Calculated properties

Sr₃MnTe₄ (space group R-3m, no. 166) by r²SCAN+rVV10 -> shear modulus 21 GPa, tensile modulus 55 GPa
ScNiSi₂ (space group Cmcm, no. 63) by DFT-r2SCAN -> shear modulus 64.5 GPa, tensile modulus 168 GPa
Rb₂NaAu₃Bi₂ (space group R-3m, no. 166) by r²SCAN+rVV10 -> shear modulus 11.4 GPa, tensile modulus 29.5 GPa
TiRuGe (space group P-62m) by DFT-r2SCAN -> shear modulus 83 GPa, tensile modulus 218 GPa
GdZr₄N₅ (space group P4/nmm, no. 129) by DFT-r2SCAN -> shear modulus 147 GPa, tensile modulus 363 GPa
Cu₃Tc₄O₁₂ (space group Im-3, no. 204), no spin by DFT-r2SCAN -> shear modulus 109 GPa, tensile modulus 285 GPa
GdCo₂B₂ (space group I4/mmm, no. 139) by DFT-r2SCAN -> shear modulus 109 GPa, tensile modulus 264 GPa
CsKHg₂F₆ (space group Fm-3m, no. 225) by DFT-r2SCAN -> shear modulus 17 GPa, tensile modulus 46 GPa